DFT results

- Sc-doped wurtzite GaN with Sc on 41.7% of cation sites, zero pressure, one Ga28Sc20N48 SQS, single-domain state: r²SCAN+rVV10 (remark: this method missed its lab check) d33 19.5 pm/V, d31 -7.4 pm/V, d15 -3.1 pm/V, effective piezoelectric coefficient d33,f of a clamped film along c 9.93 pm/V